compound  symmetry  system  functional  remark  result
rhombohedral BaO6Se2Sr  R-3, rhombohedral  -  HSE06+BSE  -  binding energy of the first direct exciton 1.326 eV; E_opt (first bright exciton) 4.490 eV; refractive index at 589 nm including excitonic effects 1.898
hexagonal AlHPRb  P63mc, hexagonal  -1.5% equibiaxial strain in (0001)  PET-OMAD-S (machine-learned potential)  -  V/N 20.9 A^3/atom
rhombohedral Cd2Ni3Si  R-3m, rhombohedral  -  PBEsol  -  electronic DOS in a window of about ±0.2 eV centered on the Fermi energy 0.403 states/eV per atom; VRH shear modulus G 70.27 GPa; Hill Young's modulus E_H 183.5 GPa; c11 237.4 GPa; c12 103.9 GPa; c13 109.0 GPa
orthorhombic BaCaF4  Cmc21, orthorhombic  -  vdW-DF-C09  -  computed E_g 6.45 eV
hexagonal BBa3O3Sb  P63/mmc, hexagonal  -  PBEsol  -  formation energy -2.34 eV/atom
rhombohedral CdMgO2  R3m, rhombohedral  -  PBEsol  -  polycrystalline shear wave velocity 2.374 km s⁻¹; Debye characteristic temperature from elastic data 331.8 K
SrCd2TeO6  R-3  -  PBEsol  -  c33 175.5 GPa; c44 54.35 GPa; VRH Poisson's ratio 0.290; aggregate compressional wave velocity V_P 5.468 km s⁻¹; polycrystalline shear wave velocity 2.972 km s⁻¹; Debye characteristic temperature from elastic data 411.0 K
tetragonal CuRh  I41/amd, tetragonal  -  BLYP  -  V/N 13.9 A^3/atom
orthorhombic AlGa3La2Zn4  C222, orthorhombic  -  PET-OMat-S (machine-learned potential)  -  bulk modulus 69 GPa
HfSnGe2O8  Cmmm  -  LDA  -  formation energy -2.42 eV/atom
rhombohedral C3Nb5Ta  R3, rhombohedral  -  PBEsol  -  computed E_g 0.00 eV
Mg2CdZn3Te6  P3m1  -  r2SCAN  -  mass per unit volume 6.145 g/cm3; mean distance to the closest neighbouring atom 2.914 Å; length of lattice vector a 4.138 Å; unit-cell edge length c 20.46 Å; ⟨d_NN⟩ (Te site, 6-fold coordination) 2.936 Å
tetragonal AgCd2InSe4  I-42m, tetragonal  -  r2SCAN  -  length of lattice vector a 6.148 Å; unit-cell edge length c 12.05 Å; mass per unit volume 5.566 g/cm3; mean distance to the closest neighbouring atom 2.625 Å
tetragonal AgCuV3  I4mm, tetragonal  -  MS-B86bl  -  V/N 13.7 A^3/atom
LaNiRuGe2  I-4m2  -  HSE06  -  c33 158.2 GPa; c44 89.32 GPa; VRH Poisson's ratio 0.241; aggregate compressional wave velocity V_P 5.241 km s⁻¹; polycrystalline shear wave velocity 3.063 km s⁻¹; Debye characteristic temperature from elastic data 386.6 K
hexagonal AsHf4N2Te  P-6m2, hexagonal  -  PBEsol  -  V/N 15.7 A^3/atom
Sn2ZnO3  C2/m  -  r2SCAN  -  ⟨d_NN⟩ (Sn site, 6-fold coordination) 2.709 Å
tetragonal Al6As5P  P-4m2, tetragonal  -  r2SCAN  without LO-TO splitting  ω_max(Γ) 441 1/cm
cubic Cu4NbPt  F-43m, cubic  -  LDA  -  electronic DOS in a window of about ±0.2 eV centered on the Fermi energy 0.586 states/eV per atom
rhombohedral Se6Ti2Zr  R-3, rhombohedral  +3% equibiaxial strain in (0001)  r²SCAN+D3(BJ)  -  strain along the (0001) plane normal -1.670 %
tetragonal AlSc2Zn  P4/mmm, tetragonal  +1% equibiaxial strain in (110)  SG4  -  electronic DOS in a window of about ±0.2 eV centered on the Fermi energy 0.634 states/eV per atom; Fermi velocity averaged over the Fermi surface 3.517 10⁵ m/s; elastic strain energy 2.050 meV/atom; avg. in-plane stress (+ = tension) 1.852 GPa
tetragonal Co2CuHf  P4/mmm, tetragonal  -  BEEF-vdW  -  net magnetic moment μ 0.18 μB per atom
orthorhombic AuCaLi  Imm2, orthorhombic  -  PBEsol  -  lowest ω_opt(Γ) (< 0 if imaginary) 52.00 1/cm
monoclinic Al3InSb4  Cm, monoclinic  -  r2SCAN  -  computed smallest direct gap 1.360 eV
Ca2MgTeO6  C2/m  -  OFR2  -  direction-averaged hole mass m_h (harmonic mean) 1.813 m₀
tetragonal HfNTa2  P4/nmm, tetragonal  -  vdW-DF-cx  -  electronic DOS in a window of about ±0.2 eV centered on the Fermi energy 0.648 states/eV per atom
orthorhombic ruthenium dinitride  Pnnm, orthorhombic  -  PBEsol  -  V/N 8.8 A^3/atom
hexagonal LiO2V  P63/mmc, hexagonal  -  r2SCAN  -  average lattice thermal conductivity at 300 K 52.23 W m-1 K-1; lattice thermal conductivity perpendicular to the c axis at 300 K 73.04 W m-1 K-1; κ_L along the c axis at 300 K 10.61 W m-1 K-1; directionally averaged lattice thermal conductivity at 300 K without isotope scattering 54.53 W m-1 K-1
cubic tungsten  Pm-3n, cubic  -2.4% equibiaxial strain in (110)  r2SCAN  -  electronic DOS in a window of about ±0.2 eV centered on the Fermi energy 0.297 states/eV per atom; elastic strain energy 31.98 meV/atom; avg. in-plane stress (+ = tension) -13.50 GPa
tetragonal Au2NbV  P4/mmm, tetragonal  -  HSE06  -  electronic DOS in a window of about ±0.4 eV centered on the Fermi energy 0.680 states/eV per atom; maximum zone-centre vibrational frequency of the computational cell 214.1 1/cm; energy of mixing ΔE_mix (reference states: NbAu and VAu, both in space group P4/mmm) 8.520 meV/atom
cubic Cu3LiTe4Ti  P-43m, cubic  +4.5% biaxial (111) strain at constant perpendicular cell length  r2SCAN  without LO-TO splitting  ω_max(Γ) 286 1/cm
Sn3CdSSe3  R3m  -  LDA  doubtful: the gap is so narrow that the bands may be inverted  CBM effective mass 0.21 m₀